First-principles data

the thallium vanadium fluoride TlVF8 [Amm2, orthorhombic] (-1% strain applied along the [001] axis) was studied in r²SCAN, where its electron effective mass equals 0.56 electron masses.
Within HSEsol+SOC, Ba2Si3O8 [P21] (+0.75% biaxial strain in the (001) plane) is found to have an electron effective mass of 0.46 electron masses.
the magnesium tin oxide MgSn3O4 [P4mm, tetragonal] (under 2 GPa pressure) was studied in revTPSS, where its electron effective mass equals 0.38 electron masses.
Within LAK, YIn3Ge4O14 [R-3m] is found to have an electron effective mass of 0.27 electron masses.